Computed values

We ran LAK on r2SCAN geometries on an O atom (bonded to 3 Ga; 2.16 Å from the defect) at an O vacancy (charge +2; the missing O was bonded to 3 Ga; nearest metals Ga at 2.2 Å, Ga at 2.3 Å, Ga at 2.4 Å, Ga at 2.9 Å and Ga at 3.3 Å) in amorphous Ga-Zn mixed oxide with a molar Ga-to-Zn ratio of 5:1 (remark: such values missed their lab check; a learned potential made the glass) and found that its ¹⁷O NMR quadrupolar coupling parameter C_Q is 5.86 MHz.
We ran LAK on r2SCAN geometries on an O atom (bonded to 1 In and 2 Ga at 1.83 to 2.12 Å) (the higher in coupling of 2 such) in amorphous In-Ga mixed oxide with a molar In-to-Ga ratio of 1:2 (defect-free, quenched sample 8) (remark: such values missed their lab check; a learned potential made the glass) and found that its ¹⁷O NMR quadrupolar coupling parameter C_Q is 5.81 MHz.
When an O atom (bonded to 2 Ga and 1 Zn; 2.86 Å from the defect) at interstitial H (charge +1; as a hydroxyl; nearest metals Ga at 2.4 Å, Zn at 2.4 Å, Ga at 3.0 Å, Zn at 3.1 Å and Zn at 3.5 Å) in amorphous Ga-Zn mixed oxide with a molar Ga-to-Zn ratio of 1:1 is calculated with HSE06 on r2SCAN geometries (remark: such values missed their lab check; a learned potential made the glass), the ¹⁷O NMR quadrupolar coupling parameter C_Q is -4.20 MHz.
We ran LAK on r2SCAN geometries on an O atom (bonded to 4 Zn; 3.63 Å from the defect) at an O vacancy holding two H (charge +2; as one H on metal and a hydroxyl; the missing O was bonded to 4 Zn; nearest metals Zn at 1.8 Å, Zn at 1.9 Å, Zn at 2.1 Å, Zn at 2.4 Å and Zn at 3.4 Å) in amorphous Ga-Zn mixed oxide with a molar Ga-to-Zn ratio of 1:2 (remark: such values missed their lab check; a learned potential made the glass) and found that its ¹⁷O NMR quadrupolar coupling parameter C_Q is 2.02 MHz.
When an O atom (bonded to 2 Ga and 2 Zn at 1.82 to 2.31 Å) in amorphous oxide with a metal composition of In:Ga:Zn = 1:4:1 (defect-free, quenched sample 3) is calculated with r2SCAN with semicore states (remark: such values missed their lab check; a learned potential made the glass; the sign means little, as η is near 1), the ¹⁷O NMR quadrupolar coupling parameter C_Q is -4.35 MHz.
We ran r2SCAN meta-GGA on an O atom (of a hydroxyl; neighbours Ga at 1.83 Å (which has 4 O); H at 0.983 Å; 0.98 Å from the defect) at interstitial H (charge -1; as a hydroxyl; nearest metals Ga at 2.3 Å, Ga at 2.5 Å, Ga at 2.6 Å, Ga at 2.7 Å and Ga at 2.7 Å) in amorphous In-Ga mixed oxide with a molar In-to-Ga ratio of 1:5 (remark: such values missed their lab check; a learned potential made the glass; metals trap two of the electrons, and in HSE06 such forms are almost never as stable as charge +1; includes a lasting rearrangement of the glass; the sign means little, as η is near 1) and found that its ¹⁷O NMR quadrupolar coupling parameter C_Q is 5.67 MHz and its η (EFG) is 0.97.
We ran HSE06 on r2SCAN geometries on an O atom (neighbours Ga at 1.88 Å (which has 4 O), In at 2.17 Å (5 O), Zn at 2.25 Å (4 O), In at 2.33 Å (6 O); 2.38 Å from the defect) at an O vacancy holding one H (charge +1; as H on metal; the missing O was bonded to 2 Ga and 1 Zn; nearest metals Ga at 1.8 Å, Zn at 1.9 Å, Ga at 2.8 Å, Ga at 3.2 Å and In at 3.5 Å) in amorphous oxide with a metal composition of In:Ga:Zn = 10:1:1 (remark: such values missed their lab check; a learned potential made the glass) and found that its ¹⁷O NMR quadrupolar coupling parameter C_Q is 2.21 MHz and its η (EFG) is 0.68.
We ran LAK on r2SCAN geometries on an O atom (bonded to 1 In and 2 Ga at 1.83 to 2.16 Å) in amorphous oxide with a metal composition of In:Ga:Zn = 2:3:1 (defect-free, quenched sample 7) (remark: such values missed their lab check; a learned potential made the glass) and found that its ¹⁷O NMR quadrupolar coupling parameter C_Q is 5.28 MHz.